First-principles data

crystal	space group	system	method	theoretical lowest direct band-gap energy E<sub>dir</sub> [eV]
ordered K<sub>0.8</sub>Na<sub>0.2</sub>Cl (001)	I4/m	6.1 Å film	HSE06@PBE	6.206